DFT results

Crystal  Symmetry  Theory  Heat of formation [eV per atom]
chalcopyrite InLiS₂  No. 122  r2SCAN  -1.14
NaCaNbS₄ (sodium calcium niobium sulfide)  No. 62  r2SCAN  -1.54